## InS2Sb in P4/mmm
MACE-MPA-0 (machine-learned potential) results
bulk modulus: 57 GPa

## Hf2Se3Te3Ti in P3m1, +4.5% strain applied along the [11-20] axis
rVV10 results
lowest optical phonon at the zone centre (negative if imaginary): 17.58 cm⁻¹